At the r2SCAN meta-GGA level, a (010) film of Ba₃In₂Bi₄ (~7 Å thick, indexed on the ordered crystal's axes, outermost In replaced by Ga) shows an ionization potential of 3.32 eV.